[r²SCAN] Sc2Fe3Si5 (space group P4/mnc, no. 128), (101) facet, outermost layer ScSi, subsurface Si: azimuthally averaged tensile surface stress = 0.7 N/m